Calculated properties

When Ta2VO6 (space group P42/mnm) (spins ferromagnetic) is calculated with PBEsol, the net magnetization is 0.32 μB per atom.
We ran PBEsol+U on tetragonal CsCuO (space group I4/mmm) and found that its theoretical lowest direct band-gap energy E_dir is 1.560 eV.
We ran CHGNet 0.3.0 (machine-learned potential) on FeNiB2 (space group Pmn21) (-0.75% uniaxial strain along [100]) and found that its energy relative to the unstrained structure is 0.227 meV per atom and its applied uniaxial stress (σ > 0 for tension) is -0.971 GPa.
We ran PBE+D3(BJ) on trigonal PbAl2SiO6 (space group P-3m1) and found that its ΔEf is -2.11 eV atom⁻¹.
When a 2D sheet of InS (indium monosulfide) (+0.5% in-plane biaxial strain) is calculated with HSE06@PBE, the theoretical E_gap is 2.69 eV.
We ran HSE06 on rhombohedral LaCr2BO6 (space group R32) and found that its theoretical E_gap is 3.99 eV.
We ran rev-vdW-DF2 on rhombohedral ordered Sn0.2Ge0.8S0.2Te0.8 (space group R3m) (under biaxial strain of +0.75% in the (11-20) plane) and found that its cell length a is 4.211 angstrom, its c is 53.78 angstrom, its mass density is 5.772 g/cm3, its average distance from each atom to its closest neighbor is 2.828 angstrom, its minimum distance from S to its nearest neighbors is 2.748 angstrom and its d_max from S to its first coordination shell is 3.095 angstrom.
We ran r²SCAN on tetragonal ordered Ba0.5Ca0.5NbO3 (space group P4/mmm) (at the lattice parameters of SrCaNb2O6) and found that its DOS within ~0.2 eV of EF is 0.229 states/eV per atom.
We ran r²SCAN on trigonal SnSi5 (space group P3m1) (shear strain of +2.4% between the [0001] and [11-20] directions) and found that its energy relative to the unstrained structure is 2.056 meV per atom and its shear component of the stress tensor is 1.229 GPa.
When orthorhombic TaSbO5 (space group Cmmm) is calculated with PBEsol, the min. optical phonon freq. at Γ (imag. as negative) is -217.4 1/cm.
We ran TASK on Ga3AlO6 (space group Cm) and found that its harmonic average of the effective mass of holes over crystal directions is 3.065 mₑ.
We ran PBE on trigonal SrAl2Si2 (space group P-3m1) and found that its mean atomic volume is 22.8 Å^3/atom.